Simulation summary

HSE06 predicts that gallium vanadate (Cmcm, No. 63) (wavelength: 168) has an index of refraction at λ = 168 nm (HSE06) of 2.45 and a HSE06 birefringence at 168 nm of 0.387.